Computed values

Task: estimate the GGA-PBEsol result for LaCoPO (lanthanum cobalt oxyphosphide) in P4/nmm, tetragonal.
Answer: current spin polarization (majority spin positive) -14 %